Calculated properties

When hexagonal silver bismuth selenide (AgBiSe<sub>2</sub>) in P6<sub>3</sub>mc, hexagonal is calculated with HSE, the theoretical least direct gap is 1.23 eV.

We ran r²SCAN on monoclinic KCuFeF<sub>6</sub> in P2<sub>1</sub>/c, monoclinic and found that its theoretical band gap is 1.6 eV.

We ran r²SCAN on tetragonal Mn<sub>2</sub>Ir<sub>3</sub> in I4/mmm, tetragonal and found that its formation energy is -0.4 eV/atom.

When orthorhombic LuNiGa in Imm2, orthorhombic is calculated with r²SCAN, the density is 9.85 g/cm³, the energy above competing phases is 48 meV/atom, the cohesive energy is 4.57 eV/atom and the states at Fermi level is 0.64 per eV per atom.

When Rb2ReCl6 in Fm-3m is calculated with r2SCAN+rVV10, the density is 3.92 g/cm³, the energy above competing phases is -121 meV/atom and the cohesive energy is 3.62 eV/atom.

When KFeBr3 (Pnma) is measured, the ordered moment is 3.7 μB (for Fe, neutron diffraction). When KFeBr3 in Pnma is calculated with r2SCAN+U+rVV10, the largest atomic moment is 3.61 μB, the magnetisation is 0.00 T and the lead of parallel spins over the best other order is -1 meV per magnetic atom.

When hexagonal LaAuAl in P-62m, hexagonal is calculated with r²SCAN, the density is 8.59 g/cm³, the energy above competing phases is 25 meV/atom, the cohesive energy is 4.44 eV/atom and the states at Fermi level is 0.41 per eV per atom.

We ran GGA-PBEsol on triclinic MnPt<sub>2</sub>(CN)<sub>4</sub> in P-1, triclinic and found that its volume is 12 Å³/atom.